Formula & Symmetry & Theory & Result \\
\hline
Ir$_3$ZnAl$_2$ & P4/mmm & DFT (r2SCAN) & density 14.37 g/cm³; energy above competing phases -3 meV/atom; cohesive energy 5.82 eV/atom; states at Fermi level 0.17 per eV per atom \\
ZrMo & Pm-3m & DFT (r2SCAN) & density 8.38 g/cm³; cohesive energy 5.54 eV/atom; states at Fermi level 1.803 per eV per atom \\